Calculated properties

| Formula | Theory | Remark | Thermochemical threshold at 0 K [eV] |
|---|---|---|---|
| gas-phase DEA reaction e⁻ + WCl → W⁻ + Cl | ωB97M-V//ωB97X-D3(BJ) | not checked against measurements | 3.22 |
| dissociative electron ionisation of an isolated WO(OH)2 molecule into WO(OH)⁺, neutral OH and 2 outgoing electrons | CCSD(T)//ωB97X-D3(BJ) | not checked against measurements | 13.41 |